Simulation summary

r2SCAN on PBEsol geometries run on PtAl (space group P213), disorder due to antisite defects, degree of long-range order η = 0.75, 1 for perfect order, 0 for a random alloy finished: rough share of the projected density of states at the Fermi level (on Al) = 12 %, rough share of the projected density of states at the Fermi level (on Pt) = 88 %
DD-RSH-CAM run on diamond (carbon), substitutional Cu impurity (remark: a charge may not be stable; this method missed its lab check) finished: highest stable charge = 2 e
transition-state theory on optB88-vdW//r2SCAN+rVV10 run on amorphous SiO2 with 4.1 OH per nm², bis(acetylacetonato)dicarbonylruthenium adsorbed on a full inhibitor layer of bis(dimethylamino)dimethylsilane (bound by SiMe2(NMe2)2 + H* → SiC4H12N* + C2H7N; 2.1 per nm²), 1.45 nm² cell (remark: not checked against measurements; one patch of a glass that a learned potential made; the slab has a lower form; with estimated vibrations) finished: Arrhenius activation energy of molecular desorption (250 °C) = 0.99 eV, log10 of the rate constant of molecular desorption in s⁻¹ (150 °C) = 6.9, log10 of the rate constant of molecular desorption in s⁻¹ (250 °C) = 9.2, log10 of the rate constant of molecular desorption in s⁻¹ (350 °C) = 10.7
r2SCAN molecular dynamics run on adsorbate-free W(100), one impact of a neutral 25 eV He atom, perpendicular impact on a slab at 0 K, lateral offsets of 0.70 Å from an uppermost W and 1.57 Å from W lying 1.5 Å below the top, depth positive below the highest host atom (remark: one trajectory, not a mean) finished: kinetic energy of the slab (at 0.4 fs) = 0.00 eV, kinetic energy of the slab (at 2.2 fs) = 0.00 eV, kinetic energy of the slab (at 4.1 fs) = 0.00 eV, kinetic energy of the slab (at 6 fs) = 0.00 eV, kinetic energy of the slab (at 8.1 fs) = 0.07 eV, kinetic energy of the slab (at 8.6 fs) = 0.17 eV